Within HSE06, a Co interstitial defect ($\mathrm{Co_{i}}$) in monoclinic hafnium(IV) oxide (P2$_{1}$/c) (charge 0, spin 1/2, about C1 symmetry, nucleus: O with 1 Co at 1.98 Å and 4 Hf at 2.17 to 2.32 Å, 1.98 Å from the atom with the most spin) is found to have an isotropic ¹⁷O hyperfine constant A$_{iso}$ of -13.5 MHz, a ¹⁷O dipolar hyperfine coupling T (A∥ = a$_{iso}$ + 2T) of -1.55 MHz, a nuclear quadrupole coupling constant of ¹⁷O of -2.47 MHz, a η$_{EFG}$ of 0.72, a site spin magnetisation (Voronoi-cell integration) of -0.014 electrons and a s-orbital spin population in the atom's PAW sphere of 0.001 electrons.

Al on Si's site next to F on O's site in alpha-quartz SiO2 (P3221) (charge +1, spin 1/2, about C1 symmetry, nucleus: O with 1 Si at 1.65 Å and 1 Al at 1.72 Å, with the most spin) was studied in HSE06 (remark: HSE06, which gave the structure, may spread the hole too far), where its isotropic ¹⁷O hyperfine constant A$_{iso}$ equals -31.5 MHz, its ¹⁷O dipolar hyperfine coupling T (A∥ = a$_{iso}$ + 2T) equals -76.8 MHz, its site spin magnetisation (Voronoi-cell integration) equals 0.479 electrons, its s-orbital spin population in the atom's PAW sphere equals 0.008 electrons and its l = 1 component of the spin population in the atom's PAW sphere equals 0.403 electrons.